2H-MoS₂, defect pair of O replacing S and Nb replacing Mo (O_S–Nb_Mo), 2H phase, at the experimental lattice parameters, q = -1; r2SCAN meta-GGA (remark: such values missed their lab check, which had only other elements); initial-state S 2p BE shift vs. the perfect crystal (avg. of 2 atoms, 4.0 Å from defect center): -0.39 eV; initial-state Mo 3d BE shift vs. the perfect crystal (avg. of 2 atoms, 4.1 Å from defect center): -0.48 eV